* ordered SnSi$_{0.5}$Ge$_{1.5}$N$_{4}$ (Pm): DFT (PBEsol) volume 13.2 Å³ per atom
* ordered CdS$_{0.2}$Se$_{0.4}$Te$_{0.4}$ (R3m), (11$\bar{2}$0)-oriented surface, 4.5 Å film: DFT (PBE) electron affinity 3.72 eV
* Sn$_{2}$CGe (P6$_{3}$mc), (10$\bar{1}$0)-oriented surface, 16.9 Å film: DFT (PBEsol) surface energy 0.45 J/m²
* TlTi$_{5}$Se$_{8}$ (C2/m): DFT (r2SCAN) density of states within about 0.4 eV of the Fermi level 0.687 states/eV per atom
* B31 nickel monosilicide, (100)-oriented surface, 15.3 Å film: DFT (PBEsol) surface energy 2.44 J/m²
* aluminum phosphide (Imm2), As$_\text{P}$ center, under -1% of biaxial strain in the (110) plane, 1 in 16: DFT (PBE) (remark: doubtful: it includes the strain energy of another functional's geometry) substitution energy 0.40 eV
* Ni$_{2}$ZnGa (P4/mmm): DFT (PBEsol) lattice constant a 2.858 Å, lattice constant c 5.724 Å, density 8.970 g/cm³, mean distance to the nearest neighbour 2.466 Å, shortest distance between two atoms 2.457 Å
* ordered W$_{0.5}$Mo$_{0.5}$ (Cmmm), (010)-oriented surface, 9.0 Å film: DFT (PBE) mean distance to the nearest neighbour 2.681 Å, distance between the film's outermost nuclei 6.622 Å, shortest distance between two atoms 2.665 Å
* TiPI (P3m1), atomically thin sheet, 1 layer: MACE-MPA-0 (machine-learned potential) (remark: doubtful: it includes the strain energy of another functional's geometry) energy of formation -0.67 eV per atom
* ordered Hf$_{0.5}$Ti$_{0.5}$N (P3m1), O$_\text{N}$ center (site 4 of 6), 16.7% O: vdW-DF2 density of states within about 0.4 eV of the Fermi level 0.392 states/eV per atom
* hafnium ditelluride (P$\bar{3}$m1), atomically thin sheet, 3 layers: rev-vdW-DF2 density of states within about 0.2 eV of the Fermi level 0.185 states/eV per atom
* rutile chromium dioxide, (100)-oriented surface, 11.0 Å film: DFT (PBE) density of states within about 0.2 eV of the Fermi level 0.337 states/eV per atom, spin polarisation near the Fermi level 100 %, largest spin moment on one atom 2.182 μB
* titanium dioxide, slab model of the (100) surface, about 12 Å thick, with Se for the outermost O: DFT (PBE) electron affinity 5.29 eV
* Ga2AlP3 (Imm2): DFT (PBE) lattice constant a 3.895 Å, lattice constant b 11.68 Å, lattice constant c 5.505 Å, density 3.438 g/cm³, mean distance to the nearest neighbour 2.382 Å, mean distance from Ga to its 4 nearest neighbours 2.387 Å
* FeSi-type rhenium monosilicide, Ru$_\text{Re}$ center, 1 in 16: DFT (PBEsol) substitution energy -0.65 eV
* Sc4AlInN6 (Pm): DFT-LDA volume 10.7 Å³ per atom